Crystal	Symmetry	Case	Functional	Result
NiCu2	I4/mmm, #139	with the lattice vectors of PdCu2	optB88-vdW	density of states N(E) averaged over approximately E_F ± 0.2 eV 0.560 states/eV per atom; average Fermi velocity 4.283 10⁵ m/s
β-BaHfP2O8	-	biaxially strained by +0.75% in the (0001) plane	PBEsol	softest optical mode frequency at q = 0 (negative if unstable) 30.66 cm⁻¹; average electronic part of the relative permittivity 3.079; mean long-wavelength refractive index 1.755; extraordinary minus ordinary refractive index -0.013